Crystal, Symmetry, System, Method, Remark, Result
C4MoTa4, I4/m, -, "r2SCAN, with the LDA for the positron", -, positron bulk lifetime τb 126 ps
Co2LaO8Sr3, Amm2, -, two-component LDA, -, positron bulk lifetime τb 146 ps
MgMoN2, P63/mmc, vacancy: N, "r2SCAN, with the LDA for the positron", -, positron bulk lifetime τb 114 ps; positron fraction within 2 Å of the nitrogen vacancy V_N 26 %
Zr8Sn4CN3, P-3m1, vacancy: N1, "r2SCAN, with the LDA for the positron", -, positron bulk lifetime τb 155 ps; share of the positron within 2 Å of the missing N1 22 %
N3VZn2, Cmc21, -, "r2SCAN, with the LDA for the positron", -, positron bulk lifetime τb 152 ps
CuLa3N3, P4/mmm, -, "r2SCAN, with the LDA for the positron", -, positron bulk lifetime τb 151 ps
Ba2Ga3Ge, Fmmm, vacancy: Ga2, "r2SCAN, with the LDA for the positron", -, positron bulk lifetime τb 223 ps; share of the positron within 2 Å of the missing Ga2 53 %
Heusler Co2GaTi, -, -, "r2SCAN, with the LDA for the positron", -, positron bulk lifetime τb 104 ps
GaGe3Y4, Pmm2, -, "r2SCAN, with the LDA for the positron", -, positron bulk lifetime τb 190 ps
PtGeSe, Pca21, -, "r2SCAN, with the LDA for the positron", -, positron bulk lifetime τb 168 ps
CoIr2, Immm, -, "r2SCAN, with the LDA for the positron", -, positron bulk lifetime τb 91 ps
wurtzite-stannite Cu2CdGeS4, Pmn21, -, "r2SCAN, with the LDA for the positron", -, positron bulk lifetime τb 203 ps
osarsite (AsOsS), -, -, "r2SCAN, with the LDA for the positron", -, positron bulk lifetime τb 162 ps
C2GaHf3, P63/mmc, -, "r2SCAN, with the LDA for the positron", may be too short, positron bulk lifetime τb 138 ps
Hf2GaC, P63/mmc, -, "r2SCAN, with the LDA for the positron", may be too short, positron bulk lifetime τb 134 ps
CdZn3Se4, P-43m, -, "r2SCAN, with the LDA for the positron", -, positron bulk lifetime τb 239 ps
Co5Sc6, Immm, -, "r2SCAN, with the LDA for the positron", -, positron bulk lifetime τb 172 ps
beta-tantalum, P42/mnm, -, "r2SCAN, with the LDA for the positron", -, positron bulk lifetime τb 118 ps